Calculated properties

With DFT (LDA), we obtain for CdHg₃I₅Br₃ in Pmm2, orthorhombic a CdHg₃I₈–CdHg₃Br₈ mixing energy (Pmm2 endmembers as reference) of 1.630 meV atom⁻¹.